{"formula": "amorphous Si0.58K0.24B0.18O1.55", "xc": "r2SCAN", "remark": "a learned potential made the glass", "static dielectric constant": 5.07}
{"formula": "amorphous W0.57Nb0.12Si0.31", "xc": "r2SCAN", "remark": "a learned potential made the glass", "density [g/cm³]": 13.44, "mean coordination": 12.3, "mean bond length [Å]": 2.811, "formation energy [eV/atom]": 0.0386}